| formula | symmetry | theory | calculated least direct gap [eV] | calculated band gap with spin-orbit coupling [eV] |
|---|---|---|---|---|
| Ga4GeSb2Te | I-42m | HSE06 | 0.83 | 0.60 |